Calculated properties

When rock-salt AlN co-doped with 4.17 at.% Ga and 4.17 at.% Y (cation basis) (stress-free, one quasi-random Al44Ga2Y2N48 cell) is calculated with r²SCAN+rVV10, the effective coordination number of Al is 5.9, the mean bond length of Al is 2.032 Å, the effective coordination number of Y is 6.0, the mean bond length of Y is 2.211 Å, the effective coordination number of Ga is 6.0 and the mean bond length of Ga is 2.082 Å.

We ran HSE06-D3(BJ)//r²SCAN+rVV10 on the reaction O-GeMe3* + H → O-GeMe2* + CH4 (ligand's removal by a hydrogen atom; following O-H* + GeMe4 → O-GeMe3* + CH4; the grafted Ge is bonded to one O of the surface) on OH-terminated α-cristobalite SiO₂(101) with 4.9 OH nm⁻² as single silanols (1.63 nm² cell) and found that its lowest unoccupied level of the slab (after the step, with any gaseous product gone, relative to vacuum) is -3.14 eV.

We ran B3LYP-D4/C-PCM on the second transition state (TS2) in the mechanism by which HCl cleaves the Mo–O bond of MoO₂(OH)-OMoO₂OH (a cluster representing MoO₃) in water (3 further explicit waters, etchant at 1 mol/L, its parts already together, a path on which the metal first binds the new group; at this point: Mo-O breaks and H transfer) and found that its Mo-O distance (bond to the leaving group) is 2.766 Å and its magnitude of the imaginary frequency is 42 cm-1.

We ran PBEsol (partly with r²SCAN force constants) + T-matrix and Boltzmann transport on substitutional K on the Si site in beta-Si₃N₄ (charge -3, K relaxed off the site, like an interstitial beside a vacancy, no free-carrier scattering, 1e20 defects/cm³, averaged over directions) (remark: the same calculation in r2SCAN missed its lab check on dopants that give free carriers; the defect's scattering is probably a little low; this method makes the pure crystal's conductivity far too high; rough, as a distortion around the defect is nearly unstable) and found that its lattice thermal conductivity at 300 K (free paths limited by boundaries to 20 nm) is 14.2 W/(m K), its lattice thermal conductivity at 300 K (free paths limited by boundaries to 100 nm) is 25.3 W/(m K) and its lattice thermal conductivity at 300 K (free paths limited by boundaries to 1000 nm) is 42.1 W/(m K).

When the gas-phase protolysis Co(Me-amd)2 + N2H4 → Co(Me-amd)(NH2NH) + HMe-amd (HMe-amd: N,N'-dimethylacetamidine, Me-amd: N,N'-dimethylacetamidinate) is calculated with PBE0-D3(BJ)//ωB97X-D3(BJ) (remark: the same calculation in ωB97M-V missed its lab check on transition metals' reaction enthalpies; a ground state's spin is unsure), the reaction enthalpy at 298 K is 76.6 kJ/mol.

When a single Ta atom adsorbed at a close-packed step of Pt(100) is calculated with RPBE (remark: the same calculation in r2SCAN+rVV10 missed its lab check on barriers; the adatom is metastable, as it's lower once it enters or rearranges the surface), the hopping barrier on the upper terrace is 1.965 eV, the hopping barrier along the step's foot is 1.005 eV, the barrier for descending the step by a hop, from its upper edge is 2.170 eV, the Ehrlich-Schwoebel barrier by a hop (descent saddle less terrace saddle) is 0.479 eV, the barrier for descending the step by exchange, from its upper edge is 0.134 eV and the Ehrlich-Schwoebel barrier by exchange (descent saddle less terrace saddle) is -1.557 eV.

When an O atom (bonded to 3 Ga; 3.06 Å from the defect) at interstitial H (charge -1; as a hydroxyl; nearest metals Ga at 2.4 Å, Ga at 2.5 Å, Ga at 2.5 Å, In at 2.9 Å and Ga at 3.2 Å) in amorphous In-Ga oxide (In:Ga = 1:2) is calculated with LAK on r²SCAN geometries (remark: such values missed their lab check; a learned potential made the glass; metals trap two of the electrons, and in HSE06 such forms are almost never as stable as charge +1), the quadrupole coupling C_Q of ¹⁷O is 5.12 MHz.

We ran LAK on r²SCAN geometries on Ga-doped wurtzite CdS (P6₃mc) with 6.25% of the Cd sites replaced by Ga (1.2×10²¹ cm⁻³) (periodic array of neutral dopants, at the undoped r2SCAN+rVV10 lattice, no spin-orbit coupling) (remark: the same calculation in HSE06 missed its lab check; the Fermi level is uncertain) and found that its Fermi level above the valence band edge is 3.037 eV and its rise of the absorption edge is 1.266 eV.

We ran LDA on r²SCAN+rVV10 geometries on an unsupported 6-cation-layer ZrO₂ (-111) slab cleaved from the monoclinic P21/c phase (bare, doped with 1 Ba for Zr and 1 O vacancy per 44 Å² cell, dopants in the second cation layer) (remark: the same calculation in r2SCAN+rVV10 missed its lab check) and found that its segregation energy from the film's middle (negative if favorable) is -0.327 eV per Ba.

When interstitial B in amorphous MoN (relaxed from the largest voids, mean over sites) is calculated with r2SCAN (remark: not checked against measurements; a learned potential made the glass; an estimate, as the glass settled further at some sites), the solution energy (against bulk B) is -0.36 eV.

We ran transition-state theory on PBEsol with r²SCAN+rVV10's prefactor on one Au adatom on the clean monoclinic HfO₂(-111) surface (remark: the same calculation in r2SCAN+rVV10 missed its lab check on barriers) and found that its rate per path of hopping in the second easiest direction (25 °C) is 220000 s⁻¹, its rate per path of hopping in the second easiest direction (100 °C) is 6.1e+06 s⁻¹, its rate per path of hopping in the second easiest direction (250 °C) is 2.7e+08 s⁻¹ and its rate per path of hopping in the second easiest direction (400 °C) is 2.1e+09 s⁻¹.

We ran r²SCAN+rVV10 on Tm-substituted polar orthorhombic HfO₂ with Tm on 6.25% of cation sites and 1.56% of the O sites vacant to compensate it (stress-free, one quasi-random Hf30Tm2O63 cell, uniform polarization reversal with oxygen crossing the cation planes, through Pbcm) and found that its mean travel of the anions relative to the cations is 0.701 Å and its effective charge of an anion over its travel is -2.03 e.

We ran LDA on r²SCAN+rVV10 geometries on a ferroelectric Pca2_1 Hf₀.₅Zr₀.₅O₂(001) film sandwiched between Ti-terminated TiN(111) electrodes under short-circuit conditions (8 cation planes thick, ordered alloy, rock-salt TiN strained to fit the film, abrupt single-domain model, polarization counted from cubic fluorite, with 1/2 N added for each outermost cation at its top interface, polarized toward the top interface) (remark: not checked against measurements; a band edge is near the Fermi level in r2SCAN+rVV10, so carriers may spill into the film; electrons in the film probably pin an interface's barrier; the reference film became distorted at an interface) and found that its shift of the top interface's electron barrier from the stoichiometric interface's is -0.07 eV.

We ran CCSD(T) with measured sublimation enthalpies and rev-vdW-DF2's formation energy of the solid on the reaction Sc(MeCp)3(g) + SiH2Cl2(g) → ScSi(s) + 3 cyclo[C(CH2)CHCHCHCH](g) + 3/2 H2(g) + 2 HCl(g) and found that its reaction enthalpy at 298 K is 6.83 eV.

When gaseous SO2F (name: fluorodioxosulfur) is calculated with G0W0@ωB97X-D3(BJ)//ωB97X-D3(BJ) (remark: not checked against measurements), the binding energy of occupied level 1 (counted from the highest, with levels of like energy grouped) is 12.0 eV, the binding energy of occupied level 2 (counted from the highest, with levels of like energy grouped) is 13.5 eV, the binding energy of occupied level 3 (counted from the highest, with levels of like energy grouped) is 14.3 eV, the binding energy of occupied level 4 (counted from the highest, with levels of like energy grouped) is 15.1 eV, the binding energy of occupied level 5 (counted from the highest, with levels of like energy grouped) is 15.9 eV and the binding energy of occupied level 6 (counted from the highest, with levels of like energy grouped) is 16.4 eV.

When the reaction CH2CHCHCH2* + O* → CH2CHCHCH* + OH* on Ir(100) is calculated with harmonic transition-state theory on optB88-vdW//rev-vdW-DF2 (remark: the same calculation in rev-vdW-DF2 missed its lab check on barriers), the log10 of the forward rate constant in s⁻¹ (200 °C, per site at unit coverages) is 2.7, the log10 of the forward rate constant in s⁻¹ (300 °C, per site at unit coverages) is 4.4, the log10 of the forward rate constant in s⁻¹ (400 °C, per site at unit coverages) is 5.6 and the log10 of the backward rate constant in s⁻¹ (300 °C, per site at unit coverages) is 2.7.

We ran HSE06 on r²SCAN geometries on an O atom (bonded to 1 In and 3 Zn; 3.10 Å from the defect) at an O vacancy (charge +2; the missing O was bonded to 2 In and 2 Zn; nearest metals In at 2.2 Å, Zn at 2.5 Å, Zn at 2.5 Å, Zn at 2.9 Å and Zn at 3.2 Å) in amorphous In-Ga-Zn oxide (In:Ga:Zn = 5:1:6) (remark: such values missed their lab check; a learned potential made the glass; includes a lasting rearrangement of the glass) and found that its quadrupole coupling C_Q of ¹⁷O is -2.19 MHz.

We ran optB86b-vdW on r²SCAN geometries on Y migration by the vacancy mechanism in V2AlC (P63/mmc) (on Al's site, paired with a vacancy of Al) (remark: not checked against measurements; the host rearranges differently round the pair and the lone vacancy; in the lowest pair an atom of V has filled the Al vacancy and left its own site empty) and found that its solute-vacancy binding energy (positive if they attract) is 0.24 eV.

We ran r²SCAN-D4/SMD//B3LYP-D4 with 12 explicit outer waters on the aqueous equilibrium [TaO(OH)3(H2O)2] + C6H13NO4 ⇌ [Ta(C6H10NO4)(OH)2(H2O)] + 3 H2O (ligand, in any protonation state: bicinate) (remark: not checked against measurements, and ωB97M-V/SMD's mean absolute error on binding constants is 2.5 log units) and found that its log10 of the equilibrium constant at 25 °C is 6.6.

We ran rev-vdW-DF2 on Cu(CH₃C(CH₂)CH₃)(ads) → Cu(ads) + CH₃C(CH₂)CH₃(ads) on θ-CuAl₂(101) (Al/Cu-terminated) and found that its Cu-C distance in the transition state (breaking bond) is 2.66 Å, its magnitude of the transition state's imaginary frequency (rigid slab) is 199 cm-1, its net Bader charge on the adsorbate in the transition state is -1.45 e and its zero-point correction to the forward barrier is -0.05 eV.

When the reaction Zn-O + NH3 → Zn-NH2 + H-O of one molecule with one Zn-O bond in amorphous InGaZnO4 (at one 2.01 Å bond picked as typical, with the attacked Zn bonded to 4 O, and the leaving O to 2 Zn and 2 In at angles of 107°, 118° and 127° to the bond) is calculated with r²SCAN+rVV10 (remark: this method missed its lab check on reaction energies; a learned potential made the glass; other bonds change too; the search is unsure in glasses with a metal; the molecule falls apart with next to no barrier), the free energy of reaction (each gas at 1 bar, 25 °C) is 1.94 eV, the free energy of reaction (each gas at 1 bar, 400 °C) is 2.60 eV and the free energy of reaction (each gas at 1 bar, 900 °C) is 3.43 eV.

When gaseous GeCl3(NiPr2) (name: trichloro(diisopropylamino)germane) is calculated with G0W0@ωB97X-D3(BJ)//ωB97X-D3(BJ), the binding energy of occupied level 7 (counted from the highest, with levels of like energy grouped) is 12.5 eV, the binding energy of occupied level 8 (counted from the highest, with levels of like energy grouped) is 12.7 eV, the binding energy of occupied level 9 (counted from the highest, with levels of like energy grouped) is 13.1 eV, the binding energy of occupied level 10 (counted from the highest, with levels of like energy grouped) is 13.9 eV, the binding energy of occupied level 11 (counted from the highest, with levels of like energy grouped) is 14.1 eV and the binding energy of occupied level 12 (counted from the highest, with levels of like energy grouped) is 14.5 eV.

When a complex of substitutional Ga on the Al site and substitutional Ge on the Al site in AlN (charge 0, spin 1/2, about Cs symmetry, nucleus: Ga with 4 N at 1.93 to 1.98 Å, part of the defect, 3.21 Å from the atom with the most spin) is calculated with PBEsol on HSE06 geometries (remark: this charge is never the stable one; rough, as it's sensitive to the k-mesh; the isotropic part lacks core polarization), the isotropic ⁶⁹Ga hyperfine coupling a is 9.64 MHz and the axial ⁶⁹Ga hyperfine coupling b (A∥ = a + 2b) is 0.32 MHz.

We ran r2SCAN on an O atom (bonded to 1 In and 2 Zn; 2.98 Å from the defect) at an O vacancy (charge +2; the missing O was bonded to 2 In and 2 Zn; nearest metals In at 2.4 Å, In at 2.7 Å, Zn at 2.7 Å, Zn at 2.7 Å and Zn at 2.7 Å) in amorphous In-Zn oxide (In:Zn = 1:1) (remark: not checked against measurements; a learned potential made the glass; without the cell's charged background, about 0.2 eV higher per unit of positive charge; with the core hole its sign may differ) and found that its initial-state O 1s binding-energy shift (relative to its element's mean in the defect-free film) is 0.34 eV and its initial-state O 1s binding-energy shift (relative to the same atom without the defect) is 0.26 eV.